Computed values

| compound | space group | functional | energy of exfoliation [meV Å⁻²] |
|---|---|---|---|
| Y₂C electride | - | r2SCAN+rVV10 | 120.0 |
| Al₂S₃ | P3̄m1, no. 164 | r2SCAN+rVV10 | 16.8 |
| V₂NbTe₆ | C2/m, no. 12 | r2SCAN+rVV10 | 25.13 |
| NiCl₂O₈ | R3̄, no. 148 | r2SCAN+U | 1.9 |